DFT results

With r²SCAN, we obtain for a (01-12)-oriented surface of LiBaSnTaO6 (space group R3, rhombohedral) a specific surface energy of 1.1 J/m². With r²SCAN, we obtain for the (0001) surface of CoNi2 (space group R-3m) a specific surface energy of 1.9 J/m². Calculations on the (100) surface of Ni2B (space group Fm-3m) (no spin) with r²SCAN yield a specific surface energy of 2.5 J/m². Calculations on a (10-1)-oriented surface of Na2Fe3O6 (space group C2/m, monoclinic) with r2SCAN+U+rVV10 yield a specific surface energy of 0.7 J/m². Calculations on a (010)-oriented surface of Al2SbAs (space group Pmn21, orthorhombic) with r2SCAN+rVV10 yield a specific surface energy of 0.7 J/m². With r²SCAN, we obtain for a (12-32)-oriented surface of Al2O3 (space group R-3, rhombohedral) a specific surface energy of 1.7 J/m². When Al2O3 (phase not stated) is measured, the mean surface energy is 0.905 J/m² (face). With r²SCAN, we obtain for a (111)-oriented surface of Pt3AgSn6 (space group I4/mmm, tetragonal) a specific surface energy of 0.5 J/m². Calculations on a (100)-oriented surface of NaReO3 (space group Pm-3m, cubic) with PBEsol yield a specific surface energy of 1.3 J/m². Calculations on a (0001)-oriented surface of Ti2NCl2 MXene with r²SCAN yield a specific surface energy of 0.0 J/m². With r2SCAN+rVV10, we obtain for a (210)-oriented surface of Cs3SbO (space group P-4m2, tetragonal) (remark: may be polar) a specific surface energy of 0.3 J/m². Calculations on a (011)-oriented surface of Ni3Ga2GeSi3 (space group Cm, monoclinic) (without spin polarization) with r²SCAN yield a specific surface energy of 1.2 J/m². Calculations on a (10-11)-oriented surface of Tl3AsSe3 (space group R3m, rhombohedral) with r2SCAN+rVV10 (remark: may be polar) yield a specific surface energy of 0.4 J/m². Calculations on the (110) surface of AgZn2BSe4 (space group I-42m) with r²SCAN yield a specific surface energy of 0.3 J/m². Calculations on a (10-11)-oriented surface of CaMn2As2 (space group P-3m1, trigonal) with r²SCAN yield a specific surface energy of 0.6 J/m². With r²SCAN, we obtain for the (110) surface of KCuAu4 (space group Cmmm) a specific surface energy of 0.8 J/m². With r²SCAN, we obtain for a (010)-oriented surface of LiCu3AlSbO6 (space group C2/c, monoclinic) a specific surface energy of 1.0 J/m². Calculations on a (0001)-oriented surface of W2Au2C (space group R-3m, rhombohedral) with r²SCAN yield a specific surface energy of 1.2 J/m². Calculations on the (112) surface of Ca7Ta16TeO48 (space group I4/mmm) with r²SCAN (remark: perhaps lowered by a distortion) yield a specific surface energy of 1.1 J/m². With r²SCAN, we obtain for a (211)-oriented surface of TmRu (space group Pm-3m, cubic) a specific surface energy of 2.0 J/m². With optB86b-vdW, we obtain for the (001) surface of LaHgBi (space group P4/nmm) a specific surface energy of 0.5 J/m². With r2SCAN+rVV10, we obtain for a (11-4)-oriented surface of NaLiNb2Te4 (space group C2/m, monoclinic) a specific surface energy of 0.5 J/m². Calculations on a (001)-oriented surface of Cs5RbPtTe2 (space group Pnma, orthorhombic) with r2SCAN+rVV10 yield a specific surface energy of 0.3 J/m². With r2SCAN+rVV10, we obtain for a (111)-oriented surface of Zn4As2Se (space group I-42d, tetragonal) a specific surface energy of 0.6 J/m². Calculations on a (311)-oriented surface of Fe3Pd (space group Fm-3m, cubic) with r²SCAN yield a specific surface energy of 2.2 J/m².